Calculated properties

Calculations on Ta_Ti in K2NiF4-type strontium orthotitanate (1 in 9) with r²SCAN+D3(BJ) yield a substitution energy of 0.94 eV.
With Stillinger-Weber (force field), we obtain for Zn3SeTe2 (P63mc) a bulk modulus B0 of 69 GPa.
With LDA, we obtain for the (11-20) facet of ordered Mg0.25Cd0.25Zn0.5Te (R3m) (6.6 Å film) (remark: doubtful: it includes the strain energy of another functional's geometry) a surface energy σ of 0.46 J/m^2.
With r²SCAN, we obtain for the (110) facet of SrRhAuGa2 (P4/nmm) (4.4 Å film) a calculated E_gap of 0.00 eV.
Calculations on the (11-20) facet of ordered W0.75Mo0.25C (P-6m2) (4.3 Å film) with PBEsol yield a surface energy σ of 4.12 J/m^2.
With SOGGA11, we obtain for Lu substituting for Mg in MgCu2SiS4 (Pmn21) (1 in 4) (remark: doubtful: the moment doesn't fit the electron count, so bands are partly filled on this k-mesh) a total spin moment per cell of 0.629 Bohr magnetons and a largest single-site spin moment (m_max) of 0.107 Bohr magnetons.
With r²SCAN+rVV10, we obtain for neutral Ga_Mn in MnCo3Ga2 (Cmmm) (24-atom cell) a mean density of states in a window of roughly ±0.4 eV centred on EF of 0.632 states/eV per atom, a spin polarization near the Fermi level of 2.87 %, a total spin moment per cell of 17.77 Bohr magnetons and a largest single-site spin moment (m_max) of 3.393 Bohr magnetons.
Calculations on Hg substituting for Zn (site 3 of 3) in Zn3Mo2O9 (P21/m) (1 in 6) with M06-SX yield a calculated widest band gap in the vicinity of the Fermi level of 4.834 eV and a calculated highest occupied to lowest unoccupied eigenvalue gap of 4.834 eV.
With r²SCAN, we obtain for Fe2Pt3 (Fdd2) a mean density of states in a window of roughly ±0.2 eV centred on EF of 0.641 states/eV per atom, a spin polarization near the Fermi level of -50.29 % and a largest single-site spin moment (m_max) of 3.396 Bohr magnetons.
With HSE06+BSE, we obtain for the (11-20) facet of BeHgS2 (R3m) (3.7 Å film) an electron–hole binding energy of the lowest direct excitonic state of 1.524 eV and an optical gap (lowest bright exciton) of 2.010 eV.
With r²SCAN, we obtain for BaTl2Mo2O8 (R-3m) a mean atomic volume of 18.0 Å^3/atom.
Calculations on MnCo4Ni2 (Cm) with PBEsol+SOC yield a magnetic moment of 0.92 μ_B/atom.
With PBEsol, we obtain for a neutral Zn vacancy (8-fold site) in Pd4Zn2SnGe (P4/mmm) (32-atom cell, from the pure elements) a defect formation energy of 0.87 eV.
Calculations on the (100) facet of CoPd2 (C2/m) (9.7 Å film) with PBEsol+DMFT yield a long-time d-shell moment in the paramagnet (maximum over sites) of 1.897 Bohr magnetons and a max. instantaneous d moment of 2.011 Bohr magnetons.
With LDA, we obtain for Be2FeRuSi2 (Amm2) (remark: doubtful: it includes the strain energy of another functional's geometry) a ΔH_mix relative to BeRuSi (I4mm) and BeFeSi (I4mm) of 35.02 meV per atom.
Calculations on Ge_Sb in KMgSbCl6 (P312) (16.7% Ge) with HSE06 yield a lattice parameter a of 6.700 angstrom, a c of 6.959 angstrom, a ⟨d⟩ from the doped site to its 6 NNs of 2.474 angstrom and a change in average atomic volume of -1.201 %.